formula  space group  case  theory  remark  work function [eV]  experimental value
ordered TiSTe₀.₂₅Se₀.₇₅  -  substitutional P impurity at the Se site in a sheet, substitution level 1/9  PBEsol  doubtful  5.5  -
ZrNbZn₂  No. 38  (0 1 0) face, 4.7 Å thick film  optB88-vdW  -  3.2  -
B20 CoSi  P213  (001) surface, 11.0 Å film  RPBE  -  4.4  CoSi (P213): work function = 4.87 eV (polycrystal)
trigonal Te  P3221  (0001) surface, 17.9 Å film  HSE06  -  4.8  Te (P3121): work function = 4.8 eV (approximate value)
rutile tungsten dioxide  No. 136  (1 0 0) face, 12.4 Å thick film  r2SCAN+rVV10  -  6.1  WO2 (P21/c): work function = 4.95 eV
NbW₂CN₂  No. 187  (112̄0) face, 7.2 Å thick film  LDA  -  4.8  -
Ni2AlBi  Pmn21  (100) surface, 3.9 Å film  PBE  -  4.1  -
BaFe2PAs  I4mm  (100) surface, 5.8 Å film  RPBE  doubtful  3.1  -
ZrSiS  P4/nmm  (100) surface, 5.3 Å film  r2SCAN  -  4.5  -
MoGeSi  No. 107  (1 1 0) face, 4.6 Å thick film  PBEsol  -  4.3  -
CuO  -  (101) film, about 8 Å thick  AM05  -  5.4  -
Ni₃Al₄  No. 12  (0 0 1) face, 13.6 Å thick film  vdW-DF-cx  -  4.2  -
TaWN₂  No. 187  (112̄0) face, 4.4 Å thick film  PBE  -  4.0  -
Ra  Im-3m  (110) surface, 14.3 Å film  PBEsol  -  2.4  -
α-rhombohedral boron  -  (0001) face, 8.3 Å thick film  TPSS  -  4.8  B (phase not stated): work function = 4.45 eV (relatively uncertain, thermionic emission)
WPtNi  Imm2  (010) surface, 9.4 Å film  PBEsol  -  5.0  -